DFT results

1. GdB (space group R$\bar{3}$m), (0001) slab: r2SCAN+rVV10 surface energy 0.91 J/m2
2. NbHfSb (space group I4/mmm): r2SCAN meta-GGA shear modulus 37 GPa, Young's modulus 103 GPa